According to GFN1-xTB (tight binding), ordered Sn0.2Si0.8C (space group P3m1, No. 156) (+1.6% equibiaxial strain in (0001)) has an energy relative to the unstrained cell of 8.922 meV/atom and a mean in-plane stress, positive in tension of 7.460 GPa.
According to PBEsol, ordered Mg0.5Cd0.5Se (space group R3m, No. 160) (-1% equibiaxial strain in (10-10)) has an energy relative to the unstrained cell of 1.138 meV/atom and a mean in-plane stress, positive in tension of -0.670 GPa.